| crystal | case | functional | remark | O-O bond length [Å] | highest harmonic wavenumber of the defect's atoms, with the host held [cm-1] | mean Bader charge of that O [e] |
|---|---|---|---|---|---|---|
| amorphous indium gallium oxide (In:Ga = 1:5 in atomic ratio) with interstitial oxygen | charge 0, as a peroxide ion, with O bonded to Ga at 2.00 Å, Ga at 2.09 Å, and O bonded to Ga at 1.87 Å, Ga at 1.99 Å | r2SCAN | a learned potential made the glass | 1.466 | 900 | -0.71 |